Task: estimate the transition-state theory on HSE06-D3(BJ)//r2SCAN+rVV10 result for the reaction O-H* + Ru(tmm)(CO)3 → O-Ru(CO)3(tmm·H)* (Ru(tmm)(CO)3 = tricarbonyl(trimethylenemethane)ruthenium) at a full inhibitor layer of butylphosphonic acid (bound by BuPO3H2 + OH* → PC4H10O3* + H2O; 3.4 per nm²) on OH-terminated amorphous SiO₂ (4.1 OH nm⁻²) (cell footprint 1.45 nm², gas pressure set to 10 Pa) (remark: not checked against measurements; a structure isn't fully relaxed; from a constrained structure, not a true saddle; one patch of a glass that a learned potential made; the slab has a lower form; with estimated vibrations).
Answer: log10 of the rate constant of the reaction from the adsorbed state in s⁻¹ (250 °C) -24.9